Cu₂GaBS₄ (space group I4̄2m, tetragonal)
functional: r2SCAN meta-GGA
calculated bandgap energy: 1.02 eV

TiMnRhSn (space group F4̄3m, cubic)
functional: HSE12
average electron effective mass: 1.89 m_e

LiLaScCd (space group F4̄3m, cubic)
functional: HSE03
remark: without LO-TO splitting
maximum zone-center phonon frequency (no LO-TO splitting): 281 1/cm

Ta₅NbS₆ (space group P3̄1m, trigonal)
functional: PBEsol+DMFT
largest paramagnetic-state d-shell local moment at long times: 0.152 μ_B
largest instantaneous d-shell magnetic moment: 1.693 μ_B
ratio of the quasiparticle effective mass to the band mass: 1.022

Cu₂Ga₂Se₃S (space group C2, monoclinic)
functional: HSE06 hybrid DFT
remark: doubtful: it includes the strain energy of another functional's geometry
energy relative to the composition-weighted average of CuGaSe₂ and CuGaS₂ in their I4̄2d forms: 4.468 meV/atom

LiCuInAlTe₄ (space group I4̄, tetragonal), +2% uniaxial strain along [110]
functional: AM05
calculated bandgap energy: 1.13 eV

MnIr₅ (space group P2/m, monoclinic)
functional: DFT (PBEsol)
remark: doubtful: it relaxed to a cell whose proportions differ from the given one's by over 8%
DOS within ~0.4 eV of EF: 0.903 states/eV per atom
spin polarization near EF: 19.80 %
maximum atom-resolved spin moment: 2.280 μ_B

Na₂AlGaS₄ (space group I4̄2m, tetragonal)
functional: r2SCAN meta-GGA
average electron effective mass: 0.28 m_e

Hf₂CoN (space group Cmcm, orthorhombic), -2.4% uniaxial strain along [010], other dimensions held
functional: PET-MAD-S 1.6 (machine-learned potential)
lowest q = 0 optical phonon frequency ν_opt (minus sign if imaginary): 59.20 1/cm

MgScZr2C (space group P4/mmm)
functional: SCAN
volume: 19.3 A^3/atom

SrZrAu2 (space group P4/mmm)
functional: PET-OMat-S (machine-learned potential)
elastic constant C44: 21.89 GPa
Poisson's ratio (Hill): 0.334
longitudinal sound velocity vl (polycrystalline): 3.112 km/s
polycrystalline transverse sound velocity: 1.554 km/s
Debye temperature from elastic constants: 180.1 K

Ti₂Ru (space group Cmcm, orthorhombic)
functional: optB88-vdW
remark: doubtful: it includes the strain energy of another functional's geometry
formation enthalpy: -0.55 eV per atom